Computed values

MgZn2O3 (space group P3m1), -0.75% biaxial strain in the (0001) plane
functional: PET-OMat-S (machine-learned potential)
energy relative to the unstrained structure: 0.841 meV/atom
⟨σ_∥⟩ (tension positive): -1.475 GPa

SrRuO3 (space group I4/mcm)
functional: DFT-PBE
cell parameter a: 5.562 angstrom
c lattice constant: 8.033 angstrom
density: 6.327 g/cm3
average nearest-neighbour interatomic distance: 2.115 angstrom
minimum distance from O to its nearest neighbors: 2.000 angstrom
maximum distance from O to its first-shell neighbors: 2.008 angstrom
measured: SrRuO3 (orthorhombic, Pnma): density 6.484 g/cm³